Simulation summary

PBEsol + spin-orbit coupling run on Pt7Sb (#225) finished: ρ(300 K) = 53.0 μΩ cm
PBEsol + spin-orbit coupling run on Sc3PtAl3Ge2 (#189) finished: ρ(300 K) = 53.0 μΩ cm
DFT (PBEsol) run on full-Heusler Co2HfSn finished: ρ(300 K) = 27.0 μΩ cm
DFT (PBEsol) run on LaMnSi (P4/nmm) finished: ρ(300 K) = 220.0 μΩ cm
PBEsol + spin-orbit coupling run on ZrPtGa (#190) finished: ρ(300 K) = 170.0 μΩ cm
PBEsol + spin-orbit coupling run on MgAgAu2 (#139) finished: ρ(300 K) = 4.6 μΩ cm
DFT (r2SCAN) run on SrAg2Al5 (#71) finished: ρ(300 K) = 13.0 μΩ cm
DFT (r2SCAN) run on LaMg4Cu (#189) finished: ρ(300 K) = 38.0 μΩ cm
DFT (r2SCAN) run on Ba4PtGa3 (#25) finished: ρ(300 K) = 220.0 μΩ cm
DFT (r2SCAN) run on fluorite-type scandium dihydride finished: ρ(300 K) = 15.0 μΩ cm
DFT (r2SCAN) run on titanium diarsenide (#58) finished: ρ(300 K) = 85.0 μΩ cm
DFT (PBEsol) run on Fe2VSe4 (#12) finished: ρ(300 K) = 320.0 μΩ cm